## MoO₂Cl₂(ads) → MoO₂Cl(ads) + Cl(ads) on Mo(321) at an O precoverage of 10.8 nm⁻², supercell area of 1.11 nm²
harmonic transition-state theory on optB88-vdW//rev-vdW-DF2 results
remark: the same calculation in rev-vdW-DF2 missed its lab check on clean surfaces' barriers; the layer rearranges into a higher form than its reference, and a lower one may exist; may be too fast, as any rise to the separated fragments isn't counted; further bonds break past the saddle
log10 of the reaction probability per collision from the gas (300 °C, if the layer doesn't block it): 0.0

## N₂H₄* → NH₂NH* + H* on acac-precovered Ru(0001) (1.9 acac/nm²), 1.59 nm² cell, acac: acetylacetonate
harmonic transition-state theory on RPBE//rev-vdW-DF2 results
remark: the barrier may be far too high, as the path may not begin at the reactant's lowest pose; any barrier to entering the layer is left out
log10 of the reaction probability per collision from the gas (300 °C, if the layer doesn't block it): -7.5